Calculated properties

At the DD-PBE0 level, Mg2CdHgSeTe3 [Pm] shows a calculated band gap of 1.68 eV.
According to PBEsol, B8P6SbAs [Amm2] (remark: doubtful: it relaxed to a cell whose proportions differ from the given one's by over 8%) has a calculated band gap of 0.92 eV.